* SiCl3F(ads) on Si-terminated WSi2(112), tetragonal phase: detailed balance with unit sticking on optB88-vdW//rev-vdW-DF2 (remark: the same calculation in rev-vdW-DF2 missed its lab check on binding energies) log10 of the thermal desorption rate constant k_des in s⁻¹ at 200 °C 11.4, log10 of the thermal desorption rate constant k_des in s⁻¹ at 300 °C 12.1, log10 of the thermal desorption rate constant k_des in s⁻¹ at 400 °C 12.6
* NiAl (Pm-3m, cubic), (5 4 -1) surface plane, unreconstructed (110) vicinal: r2SCAN+rVV10 on rescaled PBEsol geometries (remark: not checked against measurements) workfunction 4.7 eV
* aqueous-phase reaction between NH2OH and SiH(OSiH3)3 forming Si(ONH2)(OSiH3)3 and H2, undissociated solutes at 1 mol L⁻¹ in pure water, no explicit solvent molecules: LC-ωPBE-D3(BJ)/SMD//B3LYP-D4 (remark: checked against only a few measurements) ΔrG(25 °C) -67.6 kJ/mol
* Au (Fm-3m), Sb on Au's site at the coherent twin boundary on (111): r2SCAN (VASP) relaxation volume far from the fault 7.2 Å³
* LaAuGe (P63mc, hexagonal), at the r2SCAN equilibrium geometry: PBEsol vF (Fermi-surface average) 3.57 ×10⁵ m/s
* N occupying the oxygen site in amorphous 2:2:1 In-Ga-Zn oxide, original O-site coordination: 1 Ga + 2 In at 1.79, 2.10 and 2.12 Å, respectively: HSE06 (remark: a learned potential made the glass; not checked against measurements, and a related check on crystals missed; a single hole may be bound too weakly; one site in one model) donor ionization energy (+/0) 1.71 eV, trap depth Ec − Et (0/-) 0.51 eV, trap level Et − Ev (+/0) 1.02 eV, acceptor ionization energy (0/-) 2.22 eV
* amorphous InGaZnO4 with a low mass density of 4.75 g cm⁻³, H atom (neighbours In at 1.75 Å (which has 3 O); nearest O at 2.96 and 3.03 Å) at an O vacancy holding one H (charge +1; as H on metal; the missing O was bonded to 2 In and 1 Zn; nearest metals In at 2.1 Å, Zn at 2.5 Å, In at 2.6 Å, Zn at 2.9 Å and Zn at 3.7 Å): LAK on r2SCAN geometries (remark: such values missed their lab check, which had only other elements; a learned potential made the glass) ²H QCC (C_Q) 0.065 MHz, EFG asymmetry parameter η 0.01
* Pca2₁ ZrO2 with 6.25% Fe on cation sites, compensated by vacancies on 1.56% of O sites, σ = 0, Zr30Fe2O63 SQS (one configuration), monodomain, direction 1 = longest axis, direction 3 = +P defined from the fluorite structure: LDA (remark: not checked against measurements) d33 -2.5 pm/V, d31 0.5 pm/V, d32 -3.6 pm/V, d15 -1.1 pm/V, d24 12.7 pm/V, d33,f (clamped film, along c) -3.64 pm/V
* gas-phase reaction In(NMe2)(OiPr)2 → In(NMe2)(OiPr) + OiPr: r2SCAN-D4//PBE0-D3(BJ) (remark: not checked against measurements) enthalpy of bond dissociation at 298 K 264.7 kJ/mol
* amorphous MoO3 with 4.1 OH per nm² (a model of molybdenum's native oxide) versus amorphous SiO2 with 4.1 OH per nm², initial uptake of tricarbonyl(trimethylenemethane)ruthenium after the inhibitor 3-hexyne (100 Pa; a full layer wherever it stays), precursor at 10 Pa: transition-state theory on HSE06-D3(BJ)//r2SCAN+rVV10 (no better than guessing on published processes) (remark: r2SCAN+rVV10 missed its lab check on sticking probabilities; first steps on ideal surfaces, not a film's selectivity; one patch of a glass that a learned potential made; the reference surface relaxed to a lower form; the slab has a lower form; this approach missed its lab check on selectivity; uptake on oxidised Mo is rough) log₁₀ of the uptake-rate ratio of oxidized Mo to SiO2 at 150 °C 2.9
* aqueous cleavage of the Ge-O bond of GeF3-OSiH3 (a cluster model of SiGe's oxide) by H2O2 (keeping its O-O bond), plus 3 explicit H2O, etchant conc. 1 M, proceeding associatively: LC-ωPBE-D3(BJ)/SMD//B3LYP-D4 (remark: this method missed its lab check; the change with temperature is unreliable) log₁₀(k_TST/s⁻¹) per bond (80 °C, [etchant] = 1 M) 5.3
* amorphous Ru37Ta37N26 with one added Na atom, inserted into the largest voids, then relaxed, average over sites: r2SCAN (remark: a learned potential made the glass) electrons lost by Na at the lowest-barrier hop's transition state (Bader analysis) 0.78 e, volume assigned to sodium by Bader partitioning at the transition state of the lowest-activation-energy hop 7.1 Å³, magnetic moment of Na at the saddle point of the lowest-barrier hop 0.0 μ_B, distance from Na to its nearest atom at the easiest hop's saddle 2.22 angstrom
* oxygen-vacancy–fluorine complex near the interface of an amorphous Al2O3 film on amorphous InGaZn4O7, distance from interface 1 into the amorphous Al2O3: 0.2 Å: HISS (remark: one site in one model; a nearby site is lower; a lower state of another sort isn't counted; not checked against measurements) binding energy of F relative to a free F atom (positive if bound), charge state +1 before and after binding 6.34 eV
* hcp Ru (P63/mmc), In on Ru's site next to a vacancy of Ru, in the lowest form on its migration path: RPBE (remark: a rival form or path lies close; the same calculation in PBEsol missed its lab check) V_rel 2.2 Å³
* one Co atom on free-standing monolayer 1H-MoSe2 with a vacancy of one Mo and three of its Se neighbours (cut from the upper face), where it lands from above: r2SCAN+rVV10 Co Bader charge 0.30 e, Hirshfeld spin moment of Co 1.29 μ_B, total spin magnetic moment 1 μ_B, shortest Co-Se distance 2.36 angstrom, shortest Co-Mo distance 2.53 angstrom
* proton attached to N at the 180° (21-30) domain boundary in wurtzite-type AlN, IDB* inversion domain boundary, kinks every 2½ unit cells, wall step by motion of these kinks, defect charge +1, 1 defect per 82 Å² of wall: LDA on r2SCAN+rVV10 geometries (remark: not checked against measurements) barrier to domain-wall motion in the defect-free reference, same wall area 0.976 eV